Computed values

r2SCAN meta-GGA predicts that Hf2ZrCo2Si3 (Cmcm) has a states at the Fermi level per eV per atom of its element (Hf 5d) of 0.57, a states at the Fermi level per eV per atom of its element (Zr 4d) of 0.89, a states at the Fermi level per eV per atom of its element (Co 3d) of 0.78 and a states at the Fermi level per eV per atom of its element (Si 3p) of 0.12.

r2SCAN meta-GGA gives hexagonal ScNi₃CuB (P6/mmm, #191) a states at the Fermi level per eV per atom of its element (Sc 3d) of 0.69, a states at the Fermi level per eV per atom of its element (Ni 3d) of 0.35, a states at the Fermi level per eV per atom of its element (Cu 3d) of 0.15 and a states at the Fermi level per eV per atom of its element (B 2p) of 0.28.

r2SCAN meta-GGA gives orthorhombic Rh₂VGe (Pmmn, #59) a states at the Fermi level per eV per atom of its element (Rh 4d) of 0.49, a states at the Fermi level per eV per atom of its element (V 3d) of 1.30, a states at the Fermi level per eV per atom of its element (Ge 4s) of 0.035 and a states at the Fermi level per eV per atom of its element (Ge 4p) of 0.18.

r2SCAN meta-GGA predicts that antiperovskite Ce₃AlC has a states at the Fermi level per eV per atom of its element (Ce 5d) of 0.49, a states at the Fermi level per eV per atom of its element (Ce 4f) of 0.73, a states at the Fermi level per eV per atom of its element (Al 3p) of 0.27 and a states at the Fermi level per eV per atom of its element (C 2p) of 0.025.

r2SCAN meta-GGA gives monoclinic WPd₆Pt₂ (C2/m, #12) a states at the Fermi level per eV per atom of its element (W 5d) of 0.72, a states at the Fermi level per eV per atom of its element (Pd 4d) of 0.57 and a states at the Fermi level per eV per atom of its element (Pt 5d) of 0.60.

r2SCAN meta-GGA gives tetragonal MgAgIn₂ (I4/mmm, #139) a states at the Fermi level per eV per atom of its element (Ag 4d) of 0.039, a states at the Fermi level per eV per atom of its element (In 5s) of 0.11 and a states at the Fermi level per eV per atom of its element (In 5p) of 0.36.

r2SCAN meta-GGA predicts that orthorhombic ZrV₂P (Cmcm, #63) has a states at the Fermi level per eV per atom of its element (Zr 4d) of 0.33, a states at the Fermi level per eV per atom of its element (V 3d) of 0.68 and a states at the Fermi level per eV per atom of its element (P 3p) of 0.031.

r2SCAN meta-GGA predicts that Ca2TiPd3As4 (P-4m2) has a states at the Fermi level per eV per atom of its element (Ca 3d) of 0.15, a states at the Fermi level per eV per atom of its element (Ti 3d) of 1.47, a states at the Fermi level per eV per atom of its element (Pd 4d) of 0.17, a states at the Fermi level per eV per atom of its element (As 4s) of 0.033 and a states at the Fermi level per eV per atom of its element (As 4p) of 0.21.